First-principles data

C₂₈H₁₆N₂ (C2/c), pressurized to 6 GPa by DD-RSH-CAM => computed direct gap Eg,dir 2.784 eV
C₂H₁₀BN (P2₁/c), pressurized to 1.5 GPa by r2SCAN+D3(BJ) => computed direct gap Eg,dir 7.133 eV
C₈H₆Br₂N₂ (Pca2₁) by DD-r2SCANH => computed direct gap Eg,dir 5.221 eV
HfSn₃O₈ (Cmmm), -0.75% (100) biaxial strain by SCAN => computed direct gap Eg,dir 2.564 eV
ordered Hg₀.₃₇₅Zn₀.₆₂₅S₀.₇₅Te₀.₂₅ (P3m1) by revPBE0 => computed direct gap Eg,dir 1.296 eV
InGa₅AsSb₅ (P3m1) by HSE06 => computed direct gap Eg,dir 0.611 eV
AuBiO₂ (P6₃/mmc) by HSE06 => computed direct gap Eg,dir 2.639 eV
SnC₉Si₂ (P4̄m2) by HSE06 (remark: doubtful) => computed direct gap Eg,dir 0.945 eV
BiSe2 (C2/m), +0.75% biaxial strain in the (001) plane by HSE06+D3(BJ) => computed direct gap Eg,dir 1.301 eV
ordered Zn₀.₅Cd₀.₅GePAs (C2) by HSE06 => computed direct gap Eg,dir 1.331 eV, harmonic mean of the directional hole effective masses 0.176 m_0
SrCdCr₂O₈ (I4̄m2) by HSE06 => computed direct gap Eg,dir 3.853 eV
lutetium(III) sulfide (Lu₂S₃) (Pnma), uniaxially strained by +2% along [001] by HSEsol => computed direct gap Eg,dir 1.469 eV
SrGaTaO₅ (C2/c), uniaxially strained by +0.75% along [010] by HSE06 => computed direct gap Eg,dir 5.263 eV, energy difference ΔE with respect to the unstrained lattice 0.397 meV atom⁻¹, uniaxial tensile stress (negative in compression) 1.597 GPa
Sn₂PtS₃Se₃ (P3m1), +1% uniaxial deformation along [11̄00], cell otherwise fixed by TPSSh => computed direct gap Eg,dir 1.815 eV
BaAgSb (P6̄m2) by HSE06 => computed direct gap Eg,dir 0.921 eV
Ba₂SrMgS₄ (P2/m) by HSE06 => computed direct gap Eg,dir 3.105 eV, harmonic mean of the directional hole effective masses 0.568 m_0
CuBiSeTe (R3̄m) by rev-vdW-DF2 => computed direct gap Eg,dir 0.317 eV
ZnLi₂SiTe₄ (I4̄2m) by PBEsol => computed direct gap Eg,dir 0.929 eV
ordered Ba₀.₅Sr₀.₅Se₀.₇₅Te₀.₂₅ (Pmmm) by sX-LDA => computed direct gap Eg,dir 2.198 eV
TlIF6 (R-3m) by r2SCAN => computed direct gap Eg,dir 3.949 eV
Be4Zn2Se5Te (P3m1), +0.5% biaxial strain in the (0001) plane by evGW0@r2SCAN => computed direct gap Eg,dir 3.449 eV
AlCuSSe (C2/m) by PBEsol => computed direct gap Eg,dir 0.950 eV
C₆H₈I₄Hg₂N₂ (P1̄) by DD-RSH-CAM => computed direct gap Eg,dir 4.560 eV
Li₈WSe₃O₁₆ (P2) by HSE06 => computed direct gap Eg,dir 4.375 eV, median of the energy distribution of optical transitions 11.59 eV